DFT results

Compound	Space group	System	Method	Remark	Result
Ba3NiNb2O9	P63/mmc	-	PBEsol, with faces that a learned potential relaxed and DFT didn't	-	E_f (5 nm NP, from slabs relaxed by MLIP, not DFT) -2.568 eV/atom
CaIr	P63/mmc	neutral Ca vacancy defect, in the calcium-rich limit	r2SCAN	-	formation energy 3.9 eV
Ti2Si2AsTe	P4mm	-	r2SCAN	-	E_f -0.6 eV/atom
Ra2Ga2Se5	Pbca	-	the study of doping limits (r2SCAN+rVV10, against HSE06's band edges)	-	E_pin(p-type) − E_VBM -0.17 eV; E_CBM − E_pin for n-type doping 0.17 eV; max(n-type doping limit below CBM, p-type doping limit above VBM) 0.17 eV
Ba2CuTa3O10	P4/mmm	-	r2SCAN	-	atomic volume 16 Å³/atom
Ga7As3O18	P-1	-	r2SCAN+rVV10	-	calculated energy band gap 2.1 eV
Ni3Si	P63/mmc	-	r2SCAN	-	average energy of a set of vacancies 1.23 eV
ScNiSi2	Cmcm	-	r2SCAN	-	ρ 4.73 g/cc; E_compound − E_competing phases 98 meV/atom; cohesive energy per atom 5.17 eV/atom; density of states at the Fermi energy 0.63 per eV per atom
CeThN2	R-3m	-	r2SCAN	-	E_f -1.7 eV/atom
W6Fe6C	Fd-3m	-	r2SCAN	-	net magnetization 1.1 μB/atom
Bi5O7I	Ibca	-	r2SCAN+rVV10	-	shear modulus 24 GPa; Young's modulus of elasticity 57 GPa
Ti8C2N5	Immm	-	r2SCAN	-	E_f -1.6 eV/atom
Sm4Cd2PdPtO12	P-1	-	r2SCAN	-	E_f -2.3 eV/atom
Mg3MnNi5	P-3m1	-	r2SCAN	-	atomic volume 13 Å³/atom
NiPt3	R-3m	-	r2SCAN	-	atomic volume 14 Å³/atom
Ca2GaSbO6	R3	-	r2SCAN+rVV10	-	net magnetization 0.0 μB/atom
Cs2NaAs	Cmcm	(110) facet	r2SCAN+rVV10	-	surface formation energy 0.4 J m⁻²
Ba3AgSbO6	R-3c	(01-12) surface	r2SCAN	may be polar	surface formation energy 1.0 J m⁻²
ZrRh3Au2	P-3m1	-	r2SCAN	-	E_f -0.5 eV/atom
BaZrGe3O9	P-6c2	-	r2SCAN	-	shear modulus 40 GPa; Young's modulus of elasticity 105 GPa
HgZnGe2O6	C2/c	Ga at the Ge position	the study of a defect (r2SCAN, against HSE06's band edges, with one trapped carrier's self-interaction removed)	-	impurity formation energy for a Fermi level at the center of the band gap 1.18 eV
Lu12BeZr10O38(SO4)	Cm	-	r2SCAN	-	E_f -3.5 eV/atom
CaGaB3O7	Cmme	-	HSE06	-	calculated minimum direct band gap 6.97 eV; ρ 4.03 g/cc; E_compound − E_competing phases 13 meV/atom
RbNbTeO6	Imma	-	r2SCAN	-	E_f -2.1 eV/atom